Q: What does RPBE//rev-vdW-DF2 give for the surface reaction CCC(ads) → C2(ads) + C(ads) on aluminum-terminated γ-TiAl(110) (remark: not checked against measurements)?
A: The reaction energy at infinite separation of the adsorbed species is 0.53 eV.

Task: estimate the r²SCAN ΔSCF on r²SCAN+rVV10 geometries result for an N atom (in a molecule with no bond to the surface; bonded to 2 C and Si; accepting an H bond from O) of intact adsorbed SiMe3(NMe2) on (2×1)-reconstructed Si(100) surface with one Si–OH and one Si–H per dimer, all Si–OH on the same side of the row (coverage 0.85 per nm²) (remark: its lab check passed, but had no case like this).
Answer: nitrogen 1s ionisation energy referred to the adsorbate-free surface's vacuum level after calibration against a single measured line 403.59 eV

Q: What does r²SCAN+rVV10 give for XeF2 adsorbed on bare Mo(110) (coverage 0.89 per nm², reacted: split into Xe (on Mo) and 2 × F (on Mo), 2 Xe-F bonds opened)?
A: The d_min(Xe_ads-Mo_surf) is 3.21 Å and the d_min(F_ads-Mo_surf) is 2.13 Å.

Q: What does optB88-vdW on rev-vdW-DF2 geometries give for an ordered monolayer of the alcohol C8H18O (R-OH → RO* + ½ H2, R = octyl) on bare Ru(0001) (5.29 molecules per nm², 1 per cell) (remark: not checked against measurements; noisy by about 0.05 eV)?
A: The surface work function prior to functionalisation is 5.32 eV.

Q: What does one-shot HSE06 on r²SCAN+rVV10 orbitals and geometries give for a freestanding (001)-oriented monoclinic Hf0.5Zr0.5O2 (P21/c) thin film with a thickness of 8 cation layers (Hf and Zr in alternate planes, with 2 H2O taken up on each face per 27 Å² cell) (remark: the same calculation in r2SCAN+rVV10 missed its lab check)?
A: The specific surface energy (mean of both faces, relative to the crystal and free H2O at 0 K) is 0.0 J/m² and the binding energy per adsorbed H2O relative to the pristine film (negative for favorable binding) is -1.260 eV.

Task: estimate the rev-vdW-DF2 result for the transition state of sulfur in-diffusion at the aluminum-terminated RuAl(100) surface (1.4 S atoms/nm², between its most stable site up to 2.15 Å deep and that 2.15 to 4.3 Å deep) (remark: the saddle leads to a state with a displaced host atom).
Answer: maximum host-atom displacement 1.50 Å and energy cost of distorting the host lattice 4.78 eV

Task: estimate the r2SCAN result for a Ga atom (neighbours O at 1.82, 1.85, 1.85 and 1.86 Å; nearest metal Ga at 3.06 Å; 2.46 Å from the defect) at interstitial H (charge 0; as H on metal; nearest metals Zn at 1.7 Å, Ga at 2.0 Å, Zn at 2.3 Å, Ga at 2.5 Å and Ga at 3.4 Å) in In-Ga-Zn oxide (amorphous, 1:1:2 metal atomic ratio) (remark: a learned potential made the glass; the structure isn't a minimum in HSE06; this form is never the stable one in HSE06).
Answer: s-like net spin within the atom's PAW radius -0.002 electrons, on-site p spin magnetisation within the PAW radius -0.003 electrons and d-orbital spin population in the atom's PAW sphere -0.001 electrons

Q: What does PBEsol give for Ir self-diffusion along the Σ5 (310)[001] symmetric tilt grain boundary in fcc Ir (remark: the same calculation in r2SCAN missed its lab check)?
A: The vacancy formation energy Ev^f (Ir) is 1.59 eV and the SIA formation energy of Ir is 1.73 eV.

Q: What does r²SCAN with HSE06 band edges give for interstitial Cr in zinc-blende boron nitride (remark: a lower state may be missing; such peaks were too low in GaN)?
A: The vertical emission energy for radiative hole capture by the 0 state is 2.43 eV.

Task: estimate the PBE0-D3(BJ)//ωB97X-D3(BJ) result for the gas-phase ion-pair formation e⁻ + MgCp(NCO) → MgCp⁺ + NCO⁻ + e⁻ (remark: not checked against measurements).
Answer: thermodynamic energy threshold E_thr at 0 K 7.94 eV

Q: What does RPBE on rescaled rev-vdW-DF2 geometries give for one Cu dopant at a first-layer Nb lattice site of the Nb(110) slab (remark: the same calculation in rev-vdW-DF2 missed its lab check on pure metals)?
A: The substitution energy of Cu for Nb relative to bulk Cu and bulk Nb is -0.05 eV and the segregation energy ΔE_seg referenced to a like site 4.6 Å beneath the surface (negative values favour this site) is -0.42 eV.

Q: What does rev-vdW-DF2//r²SCAN+rVV10 give for CF adsorbed on amorphous Al2O3 with 7.2 OH per nm² (coverage 0.90 per nm², reacted: split into C (on O) and F (on Al), 1 C-F bond opened) (remark: not checked against measurements; one small patch, and a learned potential made the glass; the surface is metastable, as it has a lower form; other products may be lower)?
A: The reactive adsorption energy from the gas (negative if exothermic) is -2.39 eV.

Task: estimate the ωB97M-V/C-PCM//B3LYP-D4 result for the Si–O bond-breaking reaction of the SiO2 model cluster Si(OH)2F-OSiH3 with HO2⁻ (O–O bond retained) in water (3 further explicit waters, etchant at 1 mol/L, associative path) (remark: this method missed its lab check).
Answer: largest free energy barrier at 25 °C measured from the reactants or any preceding minimum 63.5 kJ/mol and log10 k (Eyring, per bond, k in s⁻¹, 25 °C, 1 M etchant) 1.7

Task: estimate the ωB97M-V//ωB97X-D3(BJ) result for gaseous IrH2Cl (name: chlorodihydridoiridium).
Answer: weight of Ir-centered 5d orbitals in the vertical-ionization hole orbital 74 %, weight of Cl-centered 3p orbitals in the vertical-ionization hole orbital 25 % and √⟨r²⟩ of the orbital emptied upon vertical ionization 1.5 Å

Q: What does r²SCAN + T-matrix and Boltzmann transport give for substitutional Zn on the Al site in AlSb (aluminum antimonide) (charge -1, no free-carrier scattering, 1e20 defects/cm³) (remark: this method missed its lab check on dopants that give free carriers; the defect's scattering is probably a little low)?
A: The lattice thermal conductivity (LTC) at T = 200 K is 57.1 W m⁻¹ K⁻¹, the lattice thermal conductivity (LTC) at T = 400 K is 30.4 W m⁻¹ K⁻¹ and the lattice thermal conductivity (LTC) at T = 600 K is 20.1 W m⁻¹ K⁻¹.

Q: What does detailed balance with unit sticking on r²SCAN+rVV10//rev-vdW-DF2 give for CFCOH* on Cu(111) (remark: the same calculation in rev-vdW-DF2 missed its lab check on binding energies)?
A: The log10(k_des/s⁻¹) at 200 °C is -15.4, the log10(k_des/s⁻¹) at 300 °C is -9.6 and the log10(k_des/s⁻¹) at 400 °C is -5.5.

Q: What does r²SCAN+rVV10 give for the reaction [C2H3O2]* + MoO2Cl2 → Cl* + [C2H3O2]MoO2Cl at a full inhibitor layer of acetic acid (bound by AcOH + OH* → C2H3O2* + H2O; 0.7 per nm²) on methyl-terminated amorphous SiO2 with residual OH (2.8 Si-CH3 and 1.4 OH per nm²), a model of SiOCH (1.45 nm² cell) (remark: not checked against measurements; an unconfirmed saddle; one patch of a glass that a learned potential made; the slab may have a lower form)?
A: The ETS relative to the separated reactants is 0.85 eV and the activation barrier relative to the adsorbed state is 1.42 eV.

Q: What does PBE0-D3(BJ)//ωB97X-D3(BJ) give for the gas-phase dissociative ionization e⁻ + Hdmamp → (CH3)2NCHC(CH3)2OH⁺ + H + 2 e⁻ (parent molecule: 1-dimethylamino-2-methyl-2-propanol)?
A: The thermodynamic energy threshold E_thr at 0 K is 8.96 eV.

Task: estimate the PBEsol result for (Zn, Hf)-codoped w-Al0.67Sc0.33N with Zn on 2.08% and Hf on 2.08% of cation sites (stress-free, one quasi-random Al30Sc16HfZnN48 cell).
Answer: open-circuit longitudinal sound velocity along the c axis 8.09 km/s

Q: What does r²SCAN+rVV10 with PBEsol's Born charges and ε∞ give for perovskite SrHfO3 with 1 substitutional Y_Hf and 1 interstitial H in 8 formula units (lowest arrangement found, stress-free, space group P1, pseudocubic axes a ≤ b ≤ c, single domain at 0 K and fixed strain) (remark: not checked against measurements)?
A: The effective k value along c over ±1 MV/cm is 31.0, the ΔPc at 1 MV/cm (E ∥ c, stiffer sense) is 2.58 μC/cm², the dielectric energy density at 1 MV/cm along the stiffer of the ±c directions is 1.28 J/cm³, the field-induced polarisation along c at 1 MV/cm, softer sense is 2.74 μC/cm² and the stored energy density at 1 MV/cm along c (softer field polarity) is 1.39 J/cm³.

Q: What does r²SCAN-D4//ωB97X-D3(BJ) give for the gas-phase dissociative ionization e⁻ + SiMe2(OtBu) → SiMe2 + OtBu⁺ (rearranged) + 2 e⁻ (remark: not checked against measurements)?
A: The thermodynamic energy threshold E_thr at 0 K is 9.85 eV.

Q: What does scalar-relativistic r²SCAN give for a pair of neutral Zr and Sn atoms in vacuum (lowest electronic state found, spin-unrestricted)?
A: The 2M_S at R = 0.8 Å is 2, the 2M_S at R = 0.9 Å is 2, the 2M_S at R = 1 Å is 2, the 2M_S at R = 1.1 Å is 2, the 2M_S at R = 1.2 Å is 2 and the 2M_S at R = 1.3 Å is 2.

Task: estimate the LDA result for Ruddlesden-Popper Sr2TiO4 with 1 La for Sr and 1 Sc for Ti in 4 formula units (lowest arrangement found, stress-free, space group P1, the ideal Ruddlesden-Popper cell's axes a ≤ b) (remark: the same calculation in r2SCAN+rVV10 missed its lab check; the cell is polar, so this may be a frozen ferroelectric's response).
Answer: soft phonon frequency for polarization along a 137 1/cm, frequency of the soft mode polarized along b 70 1/cm, soft-mode frequency ωs in the c direction 218 1/cm, soft-mode fraction of the ionic dielectric constant along a 0.43, fraction of the b-axis ionic permittivity due to the soft mode 0.12 and soft-mode share of the c-axis lattice permittivity 0.13

Task: estimate the ωB97M-V/C-PCM//B3LYP-D4 result for the aqueous cleavage of the Si-N bond of Si(OH)2F-NHSiH3 (a cluster model of silicon nitride) by H3PO4 (3 further explicit waters, etchant at 1 mol/L, associative path) (remark: this method missed its lab check).
Answer: Gibbs free energy of the reactant complex relative to the separated reactants at 25 °C 16.3 kJ/mol, G(TS1) − G(separated reactants) for Si–O formation at 25 °C 30.8 kJ/mol, free-energy difference at 25 °C (first intermediate, an adduct, minus separated reactants) 13.4 kJ/mol, Gibbs free energy of the second transition state (H transfer) relative to the separated reactants at 25 °C 34.2 kJ/mol, ΔG of the second intermediate vs. separated reactants (adduct, 25 °C) -1.6 kJ/mol and Gibbs energy ΔG of the Si–N bond-breaking transition state TS3 at 25 °C referenced to infinitely separated reactants 19.2 kJ/mol